{"compound": "a-InGaZnO₄", "system": "O atom (bonded to 2 Ga and 1 Zn; 3.81 Å from the defect) at an O vacancy (charge 0; the missing O was bonded to 1 In and 3 Zn; nearest metals Zn at 1.6 Å, Zn at 1.8 Å, In at 1.9 Å, Zn at 2.5 Å and Ga at 3.3 Å)", "method": "DFT (r2SCAN)", "remark": "such values missed their lab check; a learned potential made the glass", "¹⁷O quadrupolar coupling constant C_Q [MHz]": 5.02, "η (EFG)": 0.13}